| Formula | Space group | System | Theory | Remark | Conductance per unit width in the ballistic limit [G₀/nm] | Ballistic conductance normalised to cross-sectional area [×10¹⁵ S/m²] | Ballistic G/A as a fraction of the bulk value | Conductivity relative to bulk at the same constant relaxation time | G_bal/G_bal,clean along the same crystal direction |
|---|---|---|---|---|---|---|---|---|---|
| AlCo | Pm-3m, No. 221 | free-standing (110) slab, 0.8 nm thick,, 4-atomic-layer slab, ordered F adsorption on the top side at a coverage of 8.9 × 10¹⁴ atoms/cm², conduction along [001] at 300 K | DFT-PBEsol | not checked against measurements | 9.00 | 0.873 | 1.80 | 1.21 | 0.946 |